formula & symmetry & system & theory & remark & result \\
\hline
Zn diffusion along the Σ13 (31-40)[0001] symmetric tilt grain boundary in hcp Ru & - & - & GGA-PBEsol & the same calculation in r2SCAN missed its lab check & segregation energy referenced to the solute's lowest-energy site in bulk Ru (negative values favor segregation) -0.83 eV \\
monoclinic ZrO₂ & P2₁/c & pair made of a nitrogen-on-oxygen substitution and a scandium-on-zirconium substitution, most stable configuration of each charge state & DD-r²SCAN & the spin is unsure; not checked against measurements & lowest diagonal component of the elastic dipole tensor in its principal axes, for charge state +2 and a Fermi level at the valence band edge (positive if it swells the crystal) -4.9 eV; middle of the three eigenvalues of the elastic dipole P, charge state q = +2, Fermi level pinned at the VBM, P > 0 for expansion -0.7 eV; P_max(q = +2, E_F = E_VBM), largest eigenvalue of the elastic dipole tensor (positive = expansion) 8.5 eV \\
a-InGaZnO (In:Ga:Zn = 3:1:1) & - & O atom (bonded to 2 In and 2 Zn; 2.98 Å from the defect) at an O vacancy (charge +2; the missing O was bonded to 2 In and 2 Zn; nearest metals Zn at 2.2 Å, In at 2.5 Å, Zn at 2.6 Å, In at 2.7 Å and Zn at 3.6 Å) & LAK on r²SCAN geometries & such values missed their lab check; a learned potential made the glass & NQCC C_Q for ¹⁷O 3.03 MHz \\
a-InGaZnO (In:Ga:Zn = 2:1:3) & - & O atom (neighbours Zn at 1.86 Å (which has 3 O), Zn at 1.97 Å (4 O), Zn at 2.05 Å (3 O), Zn at 2.07 Å (4 O); 2.51 Å from the defect) at an O vacancy holding two H (charge 0; as two H on metals; the missing O was bonded to 2 In and 2 Zn; nearest metals In at 2.2 Å, In at 2.2 Å, Zn at 2.4 Å, Zn at 3.1 Å and Zn at 3.1 Å) & r²SCAN & such values missed their lab check; a learned potential made the glass & NQCC C_Q for ¹⁷O -1.27 MHz; asymmetry parameter of the nuclear quadrupole interaction 0.78 \\
Sn–O bond cleavage by HCl in the tin silicate cluster model SnF₃-OSi(OH)₃ in aqueous solution & - & 3 more waters included explicitly, 1 mol dm⁻³ etchant with its components already associated, metal first takes up the new ligand & LC-ωPBE-D3(BJ)/SMD//B3LYP-D4 & this method missed its lab check; the metal has fewer neighbors than in many solids, so may react far more easily than its film; the metal may hold too few waters; ωB97M-V's barriers on metals are below measured ones; forms with a further bridge, which can be much lower, were left out & free energy of activation ΔG_act (25 °C, max. rise from reactants or any prior minimum) 49.4 kJ mol⁻¹; log10(k_Eyring/s⁻¹) per bond at 25 °C with 1 mol/L pre-associated etchant 4.1 \\
CoSi₂(111) (Si/Co/Si trilayer termination) + 3.6 Cl/nm² (adsorbed on the bare surface) & - & reaction HCl(g) → Cl(surface) + 1/2 H2(g), in-plane supercell area: 1.10 nm2 & r²SCAN+rVV10 & not checked against measurements & mean energy change of the reaction on going from zero to this coverage -1.28 eV \\
a-InGaZnO (In:Ga:Zn = 3:2:1) & - & Ga atom (bonded to 4 O at 1.81 to 1.88 Å) (the lower in coupling of 2 such), melt-quench model no. 4, without defects & r²SCAN & such values missed their lab check; a learned potential made the glass & NQCC C_Q for Ga-71 -11.3 MHz; asymmetry parameter of the nuclear quadrupole interaction 0.88 \\
the second transition state in the aqueous cleavage of the Zn-O bond of Zn(OH)(H2O)2-OIn(OH)2(H2O) (a cluster model of an oxide of In, Ga, Zn or Sn, such as IGZO or ITO) by H2O2 (keeping its O-O bond) & - & 3 further explicit waters, etchant at 1 mol/L, a path on which the metal first binds the new group; at this point: H transfer & ωB97M-V/SMD//B3LYP-D4 & - & Wiberg bond index (WBI) for the Zn-O bond to the departing group 0.14; q_IAO(central Zn) 1.56 e; intrinsic atomic orbital (IAO) charge of the departing oxygen -1.02 e \\
a bilayer of PtSSe (Se-Pt-S from the bottom) on PtSe2 in AbC AbC stacking & - & sites lettered from the bottom, anions in capitals, strained to a common lattice & optB86b-vdW & not checked against measurements & calculated band gap 0.54 eV \\
hexagonal MoS₂ & P6₃/mmc & 2H phase, sheared along [21̄1̄0] on (0001), remaining stresses zero & rev-vdW-DF2 & not checked against measurements & engineering shear strain at peak shear stress 7.0 % \\
orthorhombic Lu₂Ni₂Al & Immm & monocrystalline with (100) top facet, current flow along [010], zero surface specularity & r²SCAN + a Boltzmann size-effect model & not checked against measurements; its bulk resistivity comes from a calculation that missed its lab check & 295 K resistivity of a 5 nm-thick film 79.7 μΩ cm; 295 K resistivity of a 10 nm-thick film 63.7 μΩ cm; 295 K resistivity of a 20 nm-thick film 54.1 μΩ cm \\
gaseous Pt(CO)3(SMe2) & - & name: tricarbonyl(dimethyl sulfide)platinum & ωB97M-V//ωB97X-D3(BJ) & - & C 2p component of the MO hosting the attached electron after dissociation of the anion 62 %; O 2p component of the MO hosting the attached electron after dissociation of the anion 23 %; contribution from outside the free atoms' occupied shells to the added electron's orbital in the fragmented anion 14 %; root-mean-square radius of the orbital occupied by the excess electron in the dissociated anion 2.4 Å \\
GaAs & F4̄3m & ordered alloy with germanium at a site fraction x = 1/8 on the gallium sublattice, Ga₇GeAs₈ (F4̄3m), uncharged cell, pure shear stress on (111) along [112̄], other stresses zero & r²SCAN & - & Ga-As bond length (most elongated bond of this type) under a shear strain of 17.5% 2.505 Å; Ga-As bond length (most elongated bond of this type) under a shear strain of 21% 2.514 Å; Ga-As bond length (most elongated bond of this type) under a shear strain of 24.5% 2.525 Å; Ga-As bond length (most elongated bond of this type) under a shear strain of 28% 2.535 Å; Ga-As bond length (most elongated bond of this type) under a shear strain of 31.5% 2.547 Å; Ga-As bond length (most elongated bond of this type) under a shear strain of 35% 2.559 Å \\
alpha-cristobalite SiO₂ (101) surface carrying 4.9 × 10¹⁴ single silanols/cm² & - & band of the C-H stretch of CH bonded to two C and O (one mode per cell) at the reacting site after the step O-SiMe3* + AlMe2(OiPr) → O-AlMe(OiPr)* + SiMe4 (earlier: SiMe3(NMe2) binds at O-H and loses NMe2 as HNMe2), slab model with a cell area of 1.6 nm² & GGA-PBEsol & the product may have lower forms & mean bond length ⟨r⟩ of the stretching bonds 1.112 Å \\
GaN (P63mc) with Ti on 6.25% of the Ga sites (2.7×10²¹ cm⁻³) & - & periodic array of neutral dopants, at the undoped r2SCAN lattice, site symmetry m, no spin-orbit coupling & HSE06 on r²SCAN geometries & not checked against measurements; another form is close in energy, and other methods may prefer it & calculated majority-spin in-gap impurity band centroid above the valence band edge 2.70 eV; calculated lower edge of the majority-spin in-gap impurity band relative to the VBM 2.56 eV; calculated top of the spin-up (majority) in-gap impurity band, referenced to the valence band top 2.84 eV; occupancy of the majority-spin in-gap impurity band 100 %; projection of the spin-up (majority) in-gap impurity band onto the Ti atom 82 %; combined contribution of the sites adjacent to the Ti dopant to the spin-majority defect band in the gap 7 % \\
InAl3As4 & P-43m & interstitial B, an ordered alloy, in the growth that favours it most, with chemical potentials relative to the elements of -0.11 eV for B & r²SCAN with HSE06 band edges & a lower state may be missing; not checked against measurements & formation energy at the VBM for charge state -3 10.44 eV; defect formation energy at mid-gap 3.88 eV \\